Relaxed structures from a DFT study of Au on Mg's site in MgZnO2 (Pmc21)

They can include metastable forms and reference structures, such as a clean host or a free molecule. Learned potentials proposed many of the starting structures, and made any amorphous part.

A periodic cell (AuMg39O80Zn40, charge -1), relaxed in r2SCAN:
160
Lattice="13.0582 0 0 6.5291 5.614 -10.3053 6.5291 11.228 5.1527" pbc="T T T"
Mg 6.527 4.678 -7.736
Mg 9.787 4.656 -7.726
Mg 13.057 4.661 -7.728
Mg 16.325 4.656 -7.727
Zn 8.161 7.473 -7.66
Zn 11.416 7.471 -7.731
Zn 14.694 7.471 -7.734
Zn 17.949 7.473 -7.658
Mg 9.784 10.267 -7.714
Mg 13.058 10.258 -7.724
Mg 16.331 10.265 -7.715
Mg 19.586 10.277 -7.717
O 9.803 6.518 -7.092
O 13.055 6.533 -7.122
O 16.306 6.518 -7.091
O 11.42 9.358 -7.138
O 14.694 9.357 -7.139
O 17.964 9.373 -7.104
O 21.209 9.373 -7.107
O 13.06 12.13 -7.124
O 16.338 12.136 -7.103
O 19.59 12.145 -7.088
O 22.84 12.137 -7.104
O 6.526 6.522 -7.026
Zn 11.417 3.766 -5.157
Zn 14.702 3.765 -5.158
Mg 13.056 6.574 -5.155
Zn 4.899 3.753 -5.135
Zn 8.156 3.753 -5.135
Mg 6.527 6.557 -5.076
Mg 9.791 6.574 -5.131
Mg 16.32 6.575 -5.13
Zn 8.142 9.362 -5.118
Zn 11.42 9.361 -5.147
Zn 14.689 9.36 -5.147
Zn 17.969 9.36 -5.114
Mg 13.058 12.195 -5.149
Mg 16.34 12.175 -5.128
Mg 19.587 12.163 -5.116
Mg 22.835 12.175 -5.128
Zn 17.964 14.928 -5.133
Zn 21.207 14.924 -5.135
Zn 14.676 14.98 -5.148
Zn 24.494 14.978 -5.143
O 11.427 7.48 -4.558
O 14.684 7.479 -4.557
O 13.055 10.312 -4.557
O 11.409 13.062 -4.568
O 14.708 13.063 -4.57
O 6.528 4.686 -4.492
O 9.781 4.713 -4.53
O 13.059 4.709 -4.547
O 16.334 4.714 -4.528
O 8.163 7.479 -4.536
O 17.949 7.477 -4.535
O 9.79 10.3 -4.539
O 16.321 10.299 -4.538
O 19.585 10.311 -4.471
O 17.97 13.063 -4.509
O 21.205 13.062 -4.51
O 13.057 15.762 -4.502
O 16.345 15.888 -4.545
O 19.587 15.908 -4.55
O 22.825 15.887 -4.545
Zn 4.909 1.877 -2.583
Zn 8.154 1.877 -2.582
Zn 11.4 1.891 -2.563
Zn 14.719 1.89 -2.565
Mg 9.781 4.671 -2.567
Mg 13.058 4.66 -2.579
Mg 16.334 4.67 -2.565
Zn 8.155 7.491 -2.551
Zn 11.421 7.49 -2.575
Zn 14.685 7.49 -2.574
Mg 9.797 10.277 -2.57
Mg 13.056 10.286 -2.588
Mg 16.315 10.278 -2.569
Zn 11.432 13.122 -2.588
Zn 14.686 13.123 -2.59
Mg 6.528 4.651 -2.528
Zn 17.954 7.49 -2.55
Mg 19.585 10.298 -2.48
Zn 17.983 13.082 -2.494
Zn 21.194 13.08 -2.495
O 4.891 3.749 -1.96
O 8.166 3.749 -1.963
O 11.413 3.783 -1.986
O 14.701 3.782 -1.985
O 9.793 6.542 -1.959
O 13.054 6.54 -1.973
O 16.315 6.542 -1.959
O 8.175 9.368 -1.978
O 11.433 9.373 -1.992
O 14.68 9.373 -1.991
O 17.937 9.367 -1.976
O 9.812 12.145 -1.978
O 16.306 12.146 -1.978
O 13.059 12.151 -1.979
O 11.423 14.991 -1.963
O 14.689 14.99 -1.963
O 17.954 14.993 -1.994
O 21.218 14.992 -1.994
O 6.526 6.531 -1.948
O 19.588 12.149 -1.822
Mg 3.353 0.882 -0.044
Mg 6.527 0.932 -0.007
Mg 9.702 0.881 -0.043
Zn 4.883 3.731 0.035
Zn 8.179 3.731 0.03
Zn 11.428 3.832 -0.008
Zn 14.696 3.83 -0.008
Mg 6.53 6.564 0.029
Mg 9.795 6.591 0.012
Mg 13.058 6.627 -0.006
Mg 16.322 6.591 0.012
Zn 8.175 9.349 0.014
Zn 17.943 9.348 0.016
Zn 11.431 9.376 -0.006
Zn 14.69 9.377 -0.005
Mg 9.816 12.189 -0.009
Mg 13.059 12.19 -0.011
Mg 16.303 12.191 -0.009
Au 13.053 1.636 0.345
Mg 19.588 12.187 0.268
O 4.931 1.843 0.592
O 8.124 1.844 0.589
O 3.284 4.739 0.625
O 6.531 4.686 0.611
O 9.777 4.739 0.623
O 13.061 4.791 0.627
O 8.165 7.467 0.604
O 11.424 7.501 0.6
O 14.694 7.502 0.599
O 17.953 7.465 0.605
O 19.588 10.223 0.588
O 9.805 10.316 0.598
O 13.059 10.32 0.607
O 16.314 10.317 0.599
O 11.443 13.094 0.589
O 14.676 13.093 0.589
O 17.883 13.138 0.559
O 21.294 13.137 0.557
O 1.979 1.978 0.661
O 11.071 1.983 0.664
Zn 4.892 7.471 2.597
Zn 8.173 7.469 2.597
Zn 11.434 7.477 2.592
Zn 14.687 7.478 2.591
Mg 6.529 10.243 2.592
Mg 9.795 10.259 2.567
Mg 13.058 10.266 2.58
Mg 16.322 10.259 2.568
O 19.588 12.155 2.619
O 8.178 9.349 3.16
O 17.939 9.35 3.163
O 11.43 9.36 3.175
O 14.687 9.36 3.174
O 9.82 12.131 3.155
O 13.059 12.136 3.179
O 16.299 12.131 3.157

A periodic cell (AuMg15O32Zn16, charge -1), relaxed in r2SCAN with forces of up to 0.23 eV/Å left:
64
Lattice="-6.5291 5.614 5.1527 -6.5291 5.614 -5.1527 -6.5291 -5.614 5.1527" pbc="T T T"
Mg -9.769 4.671 -2.574
Mg -6.525 4.664 -2.323
O -9.768 6.526 -1.967
O -8.197 3.722 -1.928
O -4.855 3.72 -1.928
Mg -9.816 0.949 0.007
Mg -6.526 0.938 -0.01
Mg -3.235 0.948 0.008
Zn -8.213 3.708 0.046
Zn -4.842 3.707 0.046
Zn -11.435 3.752 0.016
Mg -9.791 6.573 -0.015
Zn -11.419 9.357 -0.009
O -6.527 4.644 0.543
O -8.149 1.821 0.586
O -4.901 1.821 0.587
O -13.056 4.734 0.596
O -9.784 4.731 0.623
O -11.415 7.464 0.584
O -11.287 1.969 0.667
O -13.054 10.021 0.923
Mg -6.526 4.607 2.514
Mg -6.526 -0.95 2.587
Mg -9.812 -0.943 2.579
Zn -8.185 1.826 2.566
Zn -4.867 1.825 2.565
Zn -14.627 1.868 2.579
Zn -11.478 1.868 2.579
Mg -16.314 4.654 2.581
Mg -13.055 4.668 2.559
Mg -9.797 4.653 2.581
Zn -14.68 7.485 2.569
Zn -11.431 7.483 2.569
O -8.17 3.709 3.134
O -4.882 3.709 3.134
O -8.171 -1.82 3.171
O -4.881 -1.819 3.171
O -9.81 0.91 3.187
O -6.526 0.922 3.179
O -14.676 3.78 3.175
O -11.434 3.78 3.175
O -16.309 6.527 3.186
O -13.056 6.533 3.176
O -9.803 6.526 3.187
O -13.052 0.941 3.325
Mg -9.79 0.959 5.139
Mg -6.526 0.976 5.146
Zn -8.162 3.744 5.144
Zn -14.688 3.763 5.144
Zn -11.424 3.763 5.144
Zn -8.148 -1.864 5.169
Mg -13.055 0.983 5.316
O -14.736 1.902 5.726
O -11.374 1.902 5.726
O -8.166 1.851 5.737
O -8.292 -3.647 5.82
O -9.799 -0.885 5.776
O -16.325 4.69 5.762
O -13.056 4.695 5.773
O -9.786 4.689 5.762
Zn -14.783 1.941 7.714
Zn -11.331 1.941 7.715
O -13.057 1.015 7.857
Au -13.055 0.388 9.877

A periodic cell (AuMg39O80Zn40, atomic moments summing to 0.9 μB), relaxed in r2SCAN:
160
Lattice="13.0582 0 0 6.5291 5.614 -10.3053 6.5291 11.228 5.1527" pbc="T T T"
Mg 6.528 4.694 -7.746
Mg 9.788 4.66 -7.733
Mg 13.056 4.658 -7.732
Mg 16.328 4.659 -7.716
Zn 8.131 7.475 -7.742
Zn 11.41 7.476 -7.725
Zn 14.682 7.474 -7.706
Mg 9.784 10.258 -7.721
Mg 13.055 10.258 -7.722
Mg 16.329 10.263 -7.702
Mg 19.589 10.276 -7.709
Zn 17.958 7.484 -7.526
O 6.538 6.529 -7.055
O 9.779 6.528 -7.121
O 13.044 6.525 -7.118
O 16.294 6.516 -7.065
O 11.421 9.359 -7.138
O 14.69 9.361 -7.131
O 17.963 9.398 -7.074
O 21.21 9.362 -7.122
O 13.062 12.133 -7.126
O 16.339 12.134 -7.109
O 19.598 12.148 -7.107
O 22.847 12.132 -7.114
Zn 8.172 3.752 -5.154
Zn 11.435 3.759 -5.165
Zn 14.707 3.765 -5.168
Mg 9.793 6.573 -5.152
Mg 13.061 12.185 -5.152
Zn 14.688 14.976 -5.16
Zn 24.469 14.96 -5.157
Zn 4.916 3.753 -5.149
Mg 6.543 6.561 -5.094
Mg 13.053 6.569 -5.148
Mg 16.312 6.568 -5.103
Zn 8.155 9.355 -5.137
Zn 11.424 9.357 -5.147
Zn 14.685 9.359 -5.141
Zn 17.963 9.384 -5.093
Mg 16.328 12.184 -5.137
Mg 19.593 12.183 -5.136
Mg 22.848 12.173 -5.139
Zn 17.951 14.965 -5.141
Zn 21.214 14.964 -5.134
O 11.425 7.475 -4.557
O 17.956 7.48 -4.552
O 11.421 13.074 -4.568
O 14.694 13.086 -4.562
O 13.044 15.835 -4.551
O 16.321 15.916 -4.551
O 6.546 4.686 -4.516
O 9.804 4.699 -4.539
O 13.065 4.694 -4.543
O 16.338 4.694 -4.528
O 8.173 7.476 -4.539
O 14.677 7.478 -4.545
O 9.794 10.301 -4.548
O 13.055 10.312 -4.543
O 16.31 10.314 -4.531
O 19.6 10.322 -4.507
O 17.961 13.084 -4.549
O 21.222 13.086 -4.548
O 19.584 15.922 -4.548
O 22.846 15.92 -4.538
Zn 4.931 1.874 -2.571
Zn 8.168 1.872 -2.567
Zn 11.408 1.879 -2.621
Zn 14.843 1.93 -2.647
Mg 9.797 4.662 -2.568
Mg 13.065 4.66 -2.571
Mg 16.342 4.674 -2.56
Zn 8.172 7.487 -2.558
Zn 11.426 7.488 -2.572
Zn 14.68 7.493 -2.562
Zn 17.959 7.492 -2.559
Mg 9.805 10.271 -2.582
Mg 13.059 10.28 -2.572
Mg 16.316 10.278 -2.567
Zn 11.445 13.11 -2.581
Zn 14.695 13.11 -2.575
Zn 17.973 13.093 -2.557
Zn 21.223 13.093 -2.552
Mg 6.54 4.652 -2.55
Mg 19.596 10.284 -2.534
O 8.176 3.749 -1.968
O 11.432 3.741 -1.97
O 4.905 3.752 -1.972
O 14.705 3.767 -1.991
O 6.533 6.533 -1.965
O 9.803 6.528 -1.958
O 13.054 6.529 -1.96
O 16.321 6.545 -1.966
O 8.178 9.367 -1.986
O 11.433 9.367 -1.98
O 14.687 9.373 -1.975
O 17.949 9.373 -1.989
O 9.815 12.143 -1.99
O 13.069 12.149 -1.966
O 16.325 12.151 -1.972
O 11.436 14.99 -1.981
O 14.683 14.992 -1.987
O 17.952 14.984 -1.992
O 21.219 14.987 -1.998
O 19.596 12.152 -1.929
Au 12.657 1.16 -0.401
Mg 3.239 0.946 0
Mg 9.759 0.945 0.032
Mg 6.512 0.951 0.009
Zn 4.89 3.739 0.019
Zn 8.163 3.741 0.024
Zn 11.419 3.797 0.033
Zn 14.69 3.756 0.005
Mg 6.531 6.564 0.01
Mg 9.801 6.577 0.012
Mg 13.061 6.583 0.012
Mg 16.319 6.575 0.008
Zn 8.191 9.346 -0.004
Zn 17.943 9.347 -0.003
Zn 11.441 9.359 0.009
Zn 14.696 9.362 0.013
Mg 9.836 12.178 -0.026
Mg 13.078 12.187 0.005
Mg 16.328 12.184 -0.009
Mg 19.619 12.174 0.061
O 21.279 13.109 0.528
O 1.676 1.919 0.614
O 4.883 1.853 0.592
O 8.137 1.859 0.607
O 3.268 4.712 0.61
O 6.528 4.691 0.611
O 9.782 4.713 0.628
O 13.056 4.715 0.618
O 8.165 7.467 0.592
O 11.43 7.481 0.603
O 14.693 7.483 0.601
O 17.955 7.468 0.591
O 9.808 10.313 0.604
O 13.067 10.316 0.616
O 16.328 10.318 0.612
O 19.596 10.264 0.552
O 11.45 13.094 0.591
O 14.708 13.095 0.598
O 17.958 13.098 0.575
O 11.245 1.976 0.841
Mg 6.558 10.15 2.515
Zn 8.181 7.446 2.581
Zn 4.89 7.451 2.58
Zn 11.437 7.481 2.595
Zn 14.697 7.485 2.593
Mg 9.807 10.267 2.577
Mg 13.067 10.27 2.589
Mg 16.333 10.268 2.584
O 19.752 12.071 2.796
O 8.194 9.327 3.156
O 17.958 9.344 3.15
O 11.437 9.363 3.173
O 14.702 9.369 3.177
O 9.84 12.137 3.182
O 13.081 12.143 3.189
O 16.339 12.148 3.199

A periodic cell (AuMg15O32Zn16, atomic moments summing to 0.9 μB), relaxed in r2SCAN:
64
Lattice="-6.5291 5.614 5.1527 -6.5291 5.614 -5.1527 -6.5291 -5.614 5.1527" pbc="T T T"
Mg -9.776 4.649 -2.582
Mg -6.52 4.658 -2.577
O -8.151 3.744 -1.977
O -4.89 3.741 -1.981
O -9.805 6.508 -1.954
Mg -9.662 0.867 -0.062
Mg -3.378 0.87 -0.061
Mg -6.519 0.929 -0.013
Zn -8.134 3.726 0.013
Zn -4.907 3.732 0.009
Zn -11.381 3.793 -0.03
Mg -9.788 6.565 0.011
Zn -11.421 9.357 0.002
Au -13.05 1.475 0.253
O -8.113 1.842 0.584
O -4.927 1.847 0.583
O -11.092 1.919 0.626
O -13.051 4.682 0.591
O -9.759 4.699 0.597
O -6.521 4.677 0.649
O -11.421 7.46 0.582
O -13.05 10.21 0.629
Mg -9.792 -0.968 2.57
Mg -6.52 -0.972 2.566
Zn -14.712 1.845 2.636
Zn -11.389 1.838 2.631
Zn -8.149 1.854 2.569
Zn -4.894 1.856 2.569
Mg -13.048 4.646 2.565
Mg -9.783 4.628 2.555
Mg -6.52 4.649 2.639
Zn -14.664 7.49 2.557
Zn -11.436 7.482 2.56
O -16.288 6.507 3.139
O -9.807 6.504 3.14
O -8.159 -1.869 3.154
O -4.88 -1.868 3.153
O -13.051 0.914 3.217
O -9.766 0.892 3.198
O -6.52 0.896 3.173
O -14.677 3.739 3.153
O -11.421 3.733 3.151
O -8.163 3.731 3.166
O -4.876 3.732 3.166
O -13.051 6.511 3.172
Zn -8.193 -1.822 5.123
Mg -6.52 0.954 5.139
Zn -14.665 3.713 5.144
Zn -11.431 3.712 5.144
Mg -13.049 0.928 5.202
Mg -9.781 0.952 5.163
Zn -8.152 3.744 5.155
O -9.812 -0.912 5.749
O -14.686 1.849 5.733
O -11.412 1.85 5.733
O -8.149 1.847 5.733
O -13.047 4.676 5.746
O -8.479 -3.693 5.782
O -16.291 4.652 5.752
O -9.808 4.655 5.752
Mg -9.786 -0.983 7.708
Zn -14.706 1.864 7.728
Zn -11.39 1.864 7.728
O -13.047 0.949 8.22

A periodic cell (AuMg39O80Zn40, atomic moments summing to 0.9 μB), relaxed in r2SCAN:
160
Lattice="13.0582 0 0 6.5291 5.614 -10.3053 6.5291 11.228 5.1527" pbc="T T T"
Mg 9.8 4.646 -7.728
Mg 13.059 4.649 -7.731
Mg 16.318 4.647 -7.727
Mg 6.53 4.67 -7.736
Zn 8.204 7.474 -7.671
Zn 11.43 7.475 -7.733
Zn 14.682 7.475 -7.731
Zn 17.911 7.474 -7.671
Mg 9.8 10.274 -7.724
Mg 13.057 10.269 -7.72
Mg 16.313 10.275 -7.721
Mg 19.586 10.261 -7.72
O 9.816 6.51 -7.096
O 13.056 6.517 -7.121
O 16.298 6.511 -7.096
O 6.529 6.553 -7.104
O 11.424 9.356 -7.136
O 14.69 9.357 -7.136
O 17.949 9.365 -7.133
O 21.223 9.365 -7.134
O 13.059 12.14 -7.116
O 16.322 12.144 -7.116
O 19.587 12.132 -7.122
O 22.853 12.142 -7.116
Zn 4.902 3.753 -5.153
Zn 8.162 3.753 -5.152
Zn 11.425 3.752 -5.157
Zn 14.698 3.752 -5.158
Mg 13.057 6.565 -5.152
Zn 17.969 14.927 -5.154
Zn 21.205 14.925 -5.153
Mg 6.528 6.57 -5.125
Mg 9.803 6.563 -5.129
Mg 16.313 6.563 -5.129
Zn 8.16 9.356 -5.138
Zn 11.423 9.355 -5.143
Zn 14.685 9.355 -5.143
Zn 17.948 9.358 -5.138
Mg 13.059 12.189 -5.142
Mg 16.324 12.174 -5.143
Mg 19.588 12.161 -5.149
Mg 22.853 12.172 -5.143
Zn 14.686 14.974 -5.14
Zn 24.486 14.973 -5.137
O 8.165 7.473 -4.558
O 11.431 7.473 -4.555
O 14.683 7.473 -4.555
O 17.95 7.474 -4.558
O 11.417 13.073 -4.558
O 14.701 13.074 -4.558
O 17.965 13.059 -4.552
O 21.213 13.057 -4.551
O 19.588 15.905 -4.553
O 6.531 4.7 -4.534
O 9.794 4.694 -4.538
O 13.061 4.694 -4.547
O 16.327 4.695 -4.537
O 9.79 10.3 -4.538
O 13.055 10.308 -4.55
O 16.32 10.301 -4.539
O 19.585 10.296 -4.537
O 13.058 15.821 -4.52
O 16.353 15.886 -4.546
O 22.821 15.886 -4.545
Zn 4.914 1.877 -2.597
Zn 8.147 1.878 -2.595
Zn 11.39 1.889 -2.585
Zn 14.723 1.888 -2.586
Mg 6.529 4.66 -2.564
Mg 9.779 4.671 -2.573
Mg 13.057 4.655 -2.578
Mg 16.336 4.669 -2.572
Zn 8.155 7.496 -2.567
Zn 11.426 7.488 -2.571
Zn 14.681 7.487 -2.571
Zn 17.953 7.497 -2.566
Mg 9.795 10.273 -2.564
Mg 13.059 10.276 -2.579
Mg 16.322 10.273 -2.565
Mg 19.587 10.276 -2.564
Zn 11.434 13.107 -2.573
Zn 14.695 13.107 -2.573
Zn 17.964 13.087 -2.558
Zn 21.223 13.086 -2.557
O 4.899 3.75 -1.984
O 8.159 3.75 -1.984
O 11.411 3.77 -1.988
O 14.702 3.769 -1.989
O 6.526 6.535 -1.968
O 9.788 6.542 -1.97
O 13.055 6.526 -1.966
O 16.322 6.542 -1.97
O 8.159 9.373 -1.975
O 11.43 9.368 -1.987
O 14.687 9.368 -1.987
O 17.958 9.373 -1.974
O 9.803 12.144 -1.969
O 13.064 12.146 -1.976
O 16.323 12.144 -1.969
O 11.427 14.989 -1.979
O 14.692 14.989 -1.978
O 17.959 14.973 -1.989
O 21.217 14.973 -1.989
O 19.592 12.139 -1.946
Mg 3.383 0.873 -0.059
Mg 9.676 0.873 -0.057
Mg 6.53 0.932 -0.011
Zn 4.905 3.739 0.008
Zn 8.158 3.739 0.008
Zn 11.382 3.817 -0.015
Zn 14.725 3.815 -0.015
Mg 6.53 6.574 0.01
Mg 9.782 6.599 0.003
Mg 13.058 6.579 0.002
Mg 16.335 6.596 0.003
Zn 8.143 9.371 0.02
Zn 11.432 9.363 0.001
Zn 14.694 9.362 0.001
Zn 17.977 9.37 0.02
Mg 9.802 12.185 0
Mg 13.062 12.184 -0.01
Mg 16.321 12.185 0.001
Mg 19.59 12.191 0.033
Au 13.058 1.487 0.237
O 1.958 1.939 0.63
O 4.936 1.855 0.586
O 8.123 1.855 0.587
O 11.1 1.94 0.63
O 3.293 4.732 0.609
O 6.531 4.701 0.61
O 9.763 4.737 0.613
O 13.055 4.7 0.61
O 8.154 7.489 0.598
O 11.427 7.479 0.588
O 14.691 7.478 0.588
O 17.963 7.488 0.598
O 9.796 10.308 0.591
O 13.062 10.313 0.601
O 16.326 10.309 0.593
O 11.436 13.094 0.575
O 14.687 13.094 0.576
O 17.945 13.101 0.579
O 21.235 13.1 0.578
O 19.588 10.325 0.656
Zn 4.902 7.486 2.592
Zn 8.157 7.487 2.591
Zn 11.425 7.468 2.578
Zn 14.691 7.467 2.578
Mg 9.798 10.251 2.558
Mg 13.059 10.261 2.571
Mg 16.32 10.25 2.559
Mg 6.529 10.293 2.653
O 9.816 12.129 3.139
O 16.3 12.128 3.141
O 19.585 12.214 3.086
O 8.172 9.367 3.17
O 11.431 9.352 3.16
O 14.687 9.351 3.161
O 17.945 9.366 3.172
O 13.059 12.133 3.17

A periodic cell (AuMg39O80Zn40, charge +2, atomic moments summing to 0.9 μB), relaxed in r2SCAN with forces of up to 0.14 eV/Å left:
160
Lattice="13.0582 0 0 6.5291 5.614 -10.3053 6.5291 11.228 5.1527" pbc="T T T"
O 6.642 6.466 -7.95
Mg 6.5 4.479 -7.78
Mg 13.071 10.273 -7.768
Mg 9.783 4.645 -7.724
Mg 13.043 4.646 -7.705
Mg 16.3 4.626 -7.719
Zn 11.47 7.494 -7.718
Zn 14.699 7.477 -7.723
Zn 17.916 7.5 -7.735
Zn 8.315 7.588 -7.697
Mg 9.814 10.305 -7.729
Mg 16.336 10.263 -7.711
Mg 19.592 10.303 -7.724
O 11.434 9.376 -7.155
O 14.698 9.359 -7.156
O 9.816 6.526 -7.132
O 13.078 6.525 -7.129
O 16.361 6.512 -7.138
O 17.986 9.339 -7.145
O 21.226 9.407 -7.131
O 13.059 12.138 -7.145
O 16.318 12.138 -7.14
O 19.574 12.159 -7.117
O 22.851 12.167 -7.138
Zn 24.253 14.816 -5.251
Zn 8.172 3.718 -5.163
Mg 9.816 6.551 -5.153
Mg 13.067 6.572 -5.16
Mg 16.326 6.559 -5.162
Zn 11.425 9.357 -5.152
Zn 14.685 9.355 -5.152
Mg 22.811 12.143 -5.165
Mg 13.04 12.16 -5.171
Mg 16.316 12.172 -5.165
Zn 14.732 14.889 -5.205
Zn 4.882 3.718 -5.148
Zn 11.43 3.719 -5.13
Zn 14.682 3.736 -5.134
Zn 8.153 9.366 -5.134
Zn 17.953 9.362 -5.143
Mg 19.563 12.191 -5.147
Zn 17.929 14.981 -5.145
Zn 21.146 14.955 -5.146
O 9.79 4.681 -4.554
O 13.051 4.7 -4.568
O 16.327 4.692 -4.563
O 8.201 7.481 -4.559
O 11.434 7.471 -4.575
O 14.702 7.469 -4.579
O 17.939 7.482 -4.555
O 13.058 10.298 -4.557
O 16.325 10.307 -4.556
O 19.58 10.311 -4.552
O 11.388 13.014 -4.56
O 14.676 13.062 -4.559
O 17.929 13.101 -4.562
O 21.201 13.078 -4.561
O 12.883 15.641 -4.649
O 6.532 4.638 -4.527
Mg 6.541 6.553 -4.464
O 9.786 10.29 -4.543
O 16.257 15.949 -4.549
O 19.545 15.929 -4.525
O 22.797 15.894 -4.537
Zn 4.911 1.841 -2.58
Zn 8.184 1.827 -2.581
Mg 9.813 4.63 -2.587
Mg 13.058 4.684 -2.61
Mg 16.338 4.667 -2.601
Zn 11.443 7.492 -2.589
Zn 14.679 7.492 -2.591
Mg 9.793 10.281 -2.569
Mg 13.054 10.267 -2.587
Mg 16.322 10.287 -2.575
Mg 19.589 10.286 -2.582
Zn 11.401 13.048 -2.572
Zn 14.702 13.052 -2.565
Zn 17.959 13.099 -2.573
Zn 21.213 13.094 -2.573
Zn 11.45 1.849 -2.499
Zn 14.738 1.903 -2.539
Mg 6.545 4.519 -2.533
Zn 8.291 7.53 -2.526
Zn 17.865 7.542 -2.526
O 6.545 6.505 -2.2
O 4.873 3.722 -1.977
O 8.208 3.706 -1.97
O 11.46 3.738 -1.99
O 14.689 3.789 -2.025
O 9.834 6.495 -1.961
O 13.061 6.538 -1.972
O 16.306 6.527 -1.97
O 8.154 9.38 -1.972
O 11.42 9.365 -1.995
O 14.692 9.37 -2.006
O 17.962 9.393 -1.974
O 13.053 12.139 -1.976
O 16.338 12.149 -1.953
O 19.582 12.146 -1.961
O 11.396 14.944 -1.98
O 14.683 14.954 -2.001
O 17.936 14.973 -1.969
O 21.202 14.967 -1.968
O 9.769 12.139 -1.949
Zn 14.706 3.973 -0.073
Mg 6.542 6.561 -0.133
Mg 9.751 0.886 -0.034
Mg 3.313 0.968 -0.026
Mg 6.534 0.952 0.012
Zn 8.184 3.727 0.015
Zn 4.894 3.751 0.008
Zn 11.449 3.828 -0.026
Mg 9.812 6.569 0.011
Mg 13.053 6.633 -0.005
Mg 16.328 6.618 -0.001
Zn 8.149 9.371 0.025
Zn 11.422 9.376 -0.009
Zn 14.684 9.378 -0.022
Zn 17.974 9.389 0.025
Mg 9.783 12.182 0.019
Mg 13.063 12.177 -0.003
Mg 16.349 12.186 0.019
Mg 19.598 12.184 0
Au 13.281 0.792 0.302
O 1.758 2.121 0.531
O 6.549 4.711 0.542
O 8.15 7.459 0.524
O 18.001 7.477 0.513
O 8.179 1.848 0.594
O 4.91 1.874 0.599
O 11.316 1.95 0.554
O 9.815 4.686 0.616
O 3.299 4.756 0.609
O 13.049 4.754 0.606
O 11.418 7.498 0.597
O 14.695 7.499 0.59
O 9.784 10.308 0.601
O 13.055 10.311 0.603
O 16.322 10.309 0.579
O 11.427 13.072 0.594
O 14.703 13.073 0.59
O 21.208 13.084 0.645
O 19.593 10.337 0.668
O 17.99 13.07 0.671
Zn 4.911 7.444 2.509
Zn 8.156 7.448 2.522
Mg 16.29 10.244 2.533
Zn 11.418 7.5 2.584
Zn 14.675 7.494 2.579
Mg 6.518 10.223 2.636
Mg 9.788 10.263 2.562
Mg 13.042 10.27 2.572
O 8.168 9.329 3.144
O 17.913 9.328 3.106
O 11.41 9.377 3.18
O 14.668 9.371 3.176
O 9.8 12.13 3.179
O 13.073 12.139 3.193
O 16.355 12.102 3.169
O 19.684 12.095 3.407

A periodic cell (AuMg15O32Zn16, charge +2, atomic moments summing to 0.9 μB), relaxed in r2SCAN with forces of up to 0.12 eV/Å left:
64
Lattice="-6.5291 5.614 5.1527 -6.5291 5.614 -5.1527 -6.5291 -5.614 5.1527" pbc="T T T"
Mg -9.766 4.651 -2.585
Mg -6.486 4.617 -2.492
O -8.142 3.742 -1.994
O -4.841 3.734 -1.98
O -9.776 6.523 -1.978
Mg -9.731 0.922 -0.026
Mg -3.316 0.934 -0.025
Mg -6.519 0.959 -0.005
Zn -8.137 3.732 -0.01
Zn -4.868 3.732 0
Zn -11.4 3.797 -0.026
Mg -9.76 6.538 -0.003
Mg -13.027 6.573 0.001
Zn -11.282 9.265 -0.036
O -11.348 1.908 0.619
O -8.148 1.866 0.593
O -4.893 1.869 0.597
O -13.028 4.691 0.598
O -9.766 4.668 0.599
O -6.502 4.698 0.569
O -11.383 7.44 0.597
O -12.977 10.109 0.635
Mg -6.494 4.589 2.528
Mg -9.761 -0.956 2.569
Mg -6.498 -0.947 2.565
Zn -11.399 1.873 2.641
Zn -8.136 1.856 2.573
Zn -4.886 1.853 2.574
Mg -16.292 4.658 2.571
Mg -13.027 4.668 2.578
Mg -9.763 4.651 2.57
Zn -14.668 7.473 2.581
Zn -11.411 7.471 2.583
Zn -14.693 1.881 2.66
O -13.044 0.911 3.144
O -8.126 -1.867 3.163
O -4.874 -1.869 3.163
O -9.777 0.918 3.171
O -6.51 0.917 3.185
O -11.397 3.747 3.156
O -8.127 3.749 3.165
O -4.861 3.744 3.162
O -14.659 3.756 3.162
O -16.316 6.53 3.17
O -13.039 6.534 3.179
O -9.758 6.525 3.173
Zn -8.146 -1.76 5.122
Mg -13.032 0.958 5.136
Mg -9.773 0.957 5.145
Zn -8.195 3.677 5.125
Zn -14.637 3.755 5.145
Zn -11.409 3.759 5.141
Au -6.608 -4.754 5.205
O -8.139 1.841 5.745
O -14.663 1.862 5.721
O -11.406 1.87 5.718
O -9.751 4.693 5.746
O -8.283 -3.619 5.785
O -9.78 -0.913 5.752
O -16.286 4.684 5.751
O -13.024 4.701 5.751
Zn -14.732 1.905 7.68
Zn -11.348 1.904 7.679
O -13.034 0.925 8.216
